Simulation summary

## amorphous InGaZnO4 of low density (5.53 g/cm³), O atom (bonded to 1 In and 2 Ga; 3.69 Å from the defect) at an O vacancy (charge +2; the missing O was bonded to 2 In and 1 Zn; nearest metals In at 2.2 Å, In at 2.4 Å, Zn at 2.6 Å, Zn at 3.7 Å and Zn at 3.7 Å)
LAK on r2SCAN geometries results
remark: such values missed their lab check; a learned potential made the glass
electric quadrupole coupling constant C_Q of the O-17 nucleus: 5.43 MHz